{"compound": "B substituting for Si at the NiSi(212)/Si(001) interface", "system": "1.69×10¹⁴ atoms/cm²", "method": "r2SCAN", "remark": "the contact is strongly strained; an idealized interface; this method failed its lab check", "energy relative to the main interface site (in place of Si, in the interior of Si) [eV]": 0.46, "energy relative to the main interface site (in place of Si, in the seventh atomic layer of Si) [eV]": 0.37, "energy relative to the main interface site (in place of Si, in the third atomic layer of Si) [eV]": 0.01, "energy relative to the main interface site (in place of Si, in the second atomic layer of Si) [eV]": 0.00, "energy relative to the main interface site (in place of Si, in the first atomic layer of Si) [eV]": 0.38, "energy relative to the main interface site (in place of Si, in the interior of NiSi) [eV]": 0.92}
{"compound": "ScS(100) (Fm-3m)/Ti2InN(0001) (P6_3/mmc) stack", "method": "r2SCAN+rVV10", "work of separation [J/m²]": 2.45, "shortest distance across [Å]": 2.52, "contact potential [eV]": -2.09}
{"compound": "In(101) on a CaTiO3(100) substrate", "method": "r2SCAN+rVV10", "remark": "this method failed a lab check: a work of adhesion's change between two substrates", "work of separation [J/m²]": 0.61, "work of adhesion (at most twice the metal's surface energy) [J/m²]": 0.61, "contact angle [degrees]": 80}
{"compound": "Zr3Si2 on O-terminated diamond(110)", "method": "r2SCAN", "interface energy [J/m²]": -4.31}
{"compound": "amorphous Sc0.6Hf0.4O1.7 gate dielectric on GaN", "method": "r2SCAN", "remark": "a learned potential made the glass", "insulator density [g/cm³]": 5.954, "insulator's optical permittivity": 4.083}
{"compound": "SrZrO3", "space_group": "Pnma", "method": "HSE06", "calculated band gap with spin-orbit coupling [eV]": 5.30}
{"compound": "film of AlInP2(100) (P-4m2) [zincblende (110)] on ScAl3N4(010) (Cm) [wurtzite (11-20)]", "method": "r2SCAN+rVV10 with HSE06 band edges", "valence offset (film less substrate) [eV]": 1.85, "conduction offset (film less substrate) [eV]": -1.00}
{"compound": "GaN(000-1)/Sm interface", "method": "r2SCAN with HSE06 band edges", "remark": "this method failed its lab check; 4f levels left out", "electron barrier [eV]": 0.38, "hole barrier [eV]": 2.77}
{"compound": "film of Ca5P3O12F(11-20) (P6_3/m) on La2O2S(0001) (P-3m1)", "method": "r2SCAN+rVV10 with HSE06 band edges", "valence offset (film less substrate) [eV]": -2.27, "conduction offset (film less substrate) [eV]": 1.19}
{"compound": "Ni(111) on a LiYF4(101) substrate", "method": "r2SCAN+rVV10", "remark": "this method failed a lab check: a work of adhesion's change between two substrates", "work of separation [J/m²]": 0.54, "work of adhesion (at most twice the metal's surface energy) [J/m²]": 0.54, "contact angle [degrees]": 141}
{"compound": "TaO2(100) (P4_2/mnm)/WSe2(0001) (P6_3/mmc) stack", "method": "r2SCAN+rVV10", "shortest distance across [Å]": 3.07, "interface dipole [eV]": 0.12}
{"compound": "NiB on AlP(001)", "method": "r2SCAN", "interface energy [J/m²]": 0.80}